## interstitial H defect in the near-interface region of model 2 of the SiO2/Si(001) stack, d = 7.3 Å into Si from interface 1, 2-fold Si coordination for q = +1, 1-fold for q = -1
TASK results
remark: one site in one model; a metastable level in HSE06; the same calculation in HSE06 missed its lab check
(+1/0) charge transition level above the Si VBM: 0.73 eV

## Si monovacancy near the interface between Si4O5N2 and Si(001), 1.8 Å into the Si from interface 2, at a site bonded to 4 Si
HISS results
remark: one site in one model; includes a wider rearrangement of the stack; the same calculation in HSE06 missed its lab check
(+2/0) charge transition level above the Si VBM: 0.06 eV

## oxygen vacancy (V_O) in the vicinity of the HfSiO4/Si(001) interface, 0.4 Å inside amorphous HfSiO4 from interface 1 between HfSiO4 and the upper (001) surface of Si, site with 1 Hf + 1 Si coordination
HISS results
remark: one site in one model; a metastable level in HSE06; a lower structure may be missing; the same calculation in HSE06 missed its lab check
(+2/+1) charge transition level above the Si VBM: 0.10 eV

## oxygen vacancy (V_O) in the vicinity of the HfO2/Si(001) interface, 1.0 Å into the amorphous HfO2 from interface 2, the lower (001) face of Si against HfO2, at a site bonded to 1 Hf + 1 Si
HSE06 results
remark: one site in one model; one charge is only metastable; a lower structure may be missing; this method missed its lab check
(+2/+1) charge transition level above the Si VBM: -0.02 eV
thermodynamic transition level (+2/+1), energy below the conduction band minimum of Si: 1.15 eV
Et − Ev (+2/+1), a-HfO2: 2.81 eV
trap depth below the conduction band of amorphous HfO2, +2/+1 transition: 2.74 eV

## N dangling bond (backed by two Si) near the interface of Si3N4 on Si(001), 4.4 angstroms inside the Si3N4 (amorphous) from interface 1
HSE06 results
remark: one site in one model; one charge is only metastable; the glass itself may hold the carrier; this method missed its lab check
(0/-1) charge transition level above the Si VBM: -0.10 eV